V12As3P [Fm-3, no. 202] by mBEEF (remark: doubtful: it includes the strain energy of another functional's geometry) → mixing energy relative to V3P and V3As in the Pm-3n structure 0.184 meV/atom